{"formula": "thallium niobate", "sg": "P4mm, #99", "xc": "DFT-HSE06", "calculated bandgap energy [eV]": 3.02}
{"formula": "Ge5C", "sg": "I-4m2, #119", "xc": "OFR2", "electronic density of states near the Fermi level (within about 0.2 eV) [states/eV per atom]": 0.083}
{"formula": "Ti6RuAlC4", "sg": "P-6m2, #187", "xc": "DFT-PBEsol", "remark": "without LO-TO splitting", "ω_max(Γ) [cm⁻¹]": 675}
{"formula": "Fe5In", "sg": "P-3m1, #164", "xc": "PET-OMat-S (machine-learned potential)", "elastic constant C44 [GPa]": 51.26, "Poisson's ratio (Voigt–Reuss–Hill average)": 0.326, "polycrystalline longitudinal sound velocity [km s⁻¹]": 4.791, "transverse sound velocity vt of the polycrystalline aggregate [km s⁻¹]": 2.437, "Debye temperature (elastic) [K]": 345.1}
{"formula": "Zn3Se2O", "sg": "Cmc2_1, #36", "xc": "PET-MAD-S 1.6+D3(BJ) (machine-learned potential)", "directionally averaged lattice thermal conductivity κL at 300 K [W/(m·K)]": 9.019, "average κL at 300 K (isotopically pure) [W/(m·K)]": 9.450}
{"formula": "hexagonal Sb2Te", "case": "-1.6% axial strain in the [1-100] direction", "xc": "HSE06+D3(BJ)", "average volume per atom [Å³ per atom]": 29.5}
{"formula": "InVO4", "sg": "I41/a", "case": "on the lattice of ScVO4", "xc": "HISS", "calculated minimum direct band gap [eV]": 4.221}
{"formula": "ordered In0.8Ga0.2P0.4Sb0.6", "sg": "R3m, #160", "case": "+1.6% (0001) biaxial strain", "xc": "DFT-r2SCAN", "remark": "without LO-TO splitting", "ω_max(Γ) [cm⁻¹]": 306}